DFT results

compound	space group	functional	remark	Ca3GeO–Mg3GeO mixing energy (Imma endmembers as reference) [meV/atom]
CaGe2Mg5O2	Imm2, orthorhombic	SG4	doubtful	23.16